With r2SCAN+rVV10, we obtain for FeMnBi2O6 (Cm) a max. atomic moment of 3.65 Bohr magnetons, a volume magnetization μ0M of 0.09 T and an energy change from FM to the most stable non-FM ordering of -120 meV per magnetic atom.

With r2SCAN+U, we obtain for FeCdF4 (C2/c) (remark: the magnetic order is undecided) a max. atomic moment of 3.45 Bohr magnetons, a volume magnetization μ0M of 0.62 T and an energy change from FM to the most stable non-FM ordering of 0.0 meV per magnetic atom.

Calculations on RuLiO3 (R3c) with HSE06 yield a max. atomic moment of 1.44 Bohr magnetons, a volume magnetization μ0M of 0.00 T and an energy change from FM to the most stable non-FM ordering of -139 meV per magnetic atom.

With r2SCAN+U+rVV10, we obtain for Re2MnO8 (C2/m) a max. atomic moment of 4.20 Bohr magnetons, a volume magnetization μ0M of 0.00 T and an energy change from FM to the most stable non-FM ordering of -4 meV per magnetic atom.

With r2SCAN, we obtain for Mn7ReN2 (P4/mmm) a max. atomic moment of 4.29 Bohr magnetons, a volume magnetization μ0M of 0.80 T and an absolute spin polarisation at the Fermi level of 33 %.

With r2SCAN+U, we obtain for double perovskite Ca2FeWO6 (P21/c) a max. atomic moment of 3.92 Bohr magnetons, a volume magnetization μ0M of 0.00 T and an energy change from FM to the most stable non-FM ordering of -123.8 meV per magnetic atom.

Calculations on AlZnMn (I4mm) with r2SCAN yield a max. atomic moment of 3.33 Bohr magnetons, a volume magnetization μ0M of 0.00 T, an absolute spin polarisation at the Fermi level of 0.0 % and an energy change from FM to the most stable non-FM ordering of -29.3 meV per magnetic atom.

Calculations on Cu2GdRb3S4 (R-3m) with r2SCAN yield a max. atomic moment of 6.97 Bohr magnetons, a volume magnetization μ0M of 0.00 T and an energy change from FM to the most stable non-FM ordering of -2 meV per magnetic atom.

Calculations on Bi2U2Ta2O13 (P1) with r2SCAN (remark: the magnetic order is undecided) yield a max. atomic moment of 0.85 Bohr magnetons, a volume magnetization μ0M of 0.10 T and an energy change from FM to the most stable non-FM ordering of 0.0 meV per magnetic atom.

In the lab, MnBi (P63/mmc) shows an ordered moment of 3.95 μB (NiAs type, for Mn, neutron diffraction) and a saturation magnetisation of 0.848 T. With r2SCAN+rVV10, we obtain for low-temperature phase MnBi (P63/mmc) a max. atomic moment of 4.08 Bohr magnetons, a volume magnetization μ0M of 0.96 T, an absolute spin polarisation at the Fermi level of 14 % and an energy change from FM to the most stable non-FM ordering of 100 meV per magnetic atom.

With r2SCAN, we obtain for MnLi2N2 (Ibam) a max. atomic moment of 1.55 Bohr magnetons and a volume magnetization μ0M of 0.00 T.

Calculations on MnKH3 (Cmcm) with r2SCAN yield a max. atomic moment of 3.31 Bohr magnetons, a volume magnetization μ0M of 0.00 T and an energy change from FM to the most stable non-FM ordering of -179 meV per magnetic atom.

With r2SCAN+U+rVV10, we obtain for ordered W0.5Mo0.5Cl3 (P-31m) a max. atomic moment of 2.07 Bohr magnetons and a volume magnetization μ0M of 0.00 T.

With r2SCAN+U, we obtain for CoAgF3 (Pm-3m) a max. atomic moment of 2.61 Bohr magnetons, a volume magnetization μ0M of 0.00 T and an energy change from FM to the most stable non-FM ordering of -57 meV per magnetic atom.

Calculations on Li2MnTeO6 (P-31c) with r2SCAN+rVV10 yield a max. atomic moment of 2.46 Bohr magnetons, a volume magnetization μ0M of 0.00 T and an energy change from FM to the most stable non-FM ordering of -6 meV per magnetic atom.

With PBE, we obtain for Cu2Os2La3Br2 (P3m1) a max. atomic moment of 0.16 Bohr magnetons, a volume magnetization μ0M of 0.04 T, an absolute spin polarisation at the Fermi level of 29 % and an energy change from FM to the most stable non-FM ordering of 0.0 meV per magnetic atom.